ordered SnS0.6Se1.4 (P3m1), substitutional phosphorus impurity at the selenium site (PSe) (site 6 of 7), 14.3% P / rev-vdW-DF2 / lattice parameter a 3.878 angstrom / lattice parameter c 28.60 angstrom / doped-site bond distance d_avg, averaged over the 3 nearest neighbours 2.551 angstrom / change in average atomic volume -2.629 %
ScInO3 (R3c) / vdW-DF (remark: doubtful: it includes the strain energy of another functional's geometry) / heat of formation -2.64 eV per atom